Computed values

rev-vdW-DF2 gives Sr3MgCo2O6 (C2) (remark: not the ground state; doubtful: it includes the strain energy of another functional's geometry) a ΔH_mix relative to SrMgO2 (P3121) and SrCoO2 (P3121) of 13.50 meV atom⁻¹.